Calculated properties

Calculations on CaMg<sub>2</sub>CrN<sub>4</sub> (calcium magnesium chromium nitride) (space group Pmn2<sub>1</sub>) with DFT-r2SCAN yield a nonpolar reference energy per atom above the polar state of 211 meV atom⁻¹.

Calculations on AgMg<sub>2</sub>InS<sub>4</sub> (silver magnesium indium sulfide) (space group I-42m) (at a temperature of 300 K) with DFT-r2SCAN yield a grain-interior phonon thermal conductivity parallel to a at 100 nm grain size of 2.4 W m-1 K-1, a κ<sub>L</sub> ∥ b (within one 100 nm grain) of 2.4 W m-1 K-1 and an intragrain lattice thermal conductivity along c for a grain size of 100 nm of 1.3 W m-1 K-1.